| Compound | Symmetry | Case | Functional | Result |
|---|---|---|---|---|
| ordered Hf$_{0.5}$Ti$_{1.5}$Sn | Amm2, No. 38 | - | PBEsol+DMFT | largest persistent d-electron local moment in the paramagnet 0.239 μ_B; max. instantaneous d moment 1.698 μ_B; mass enhancement m*/m 1.252 |
| In$_{2}$Ga$_{13}$Al$_{9}$N$_{15}$P$_{9}$ | P31m, No. 157 | far configuration | DFT (LDA) | average DOS within approximately ±0.4 eV of the Fermi level 0.074 states/eV per atom |
| RhPdCuIn | F-43m, No. 216 | Zn substituting for In, 12.5% Zn-doped | DFT (r2SCAN) | average DOS within approximately ±0.4 eV of the Fermi level 0.410 states/eV per atom |
| TaTi3Si2Ge2 | Pmm2 | neutral Si vacancy (site 2 of 2), 32-atom cell | vdW-DF2 | average DOS within approximately ±0.4 eV of the Fermi level 0.666 states/eV per atom |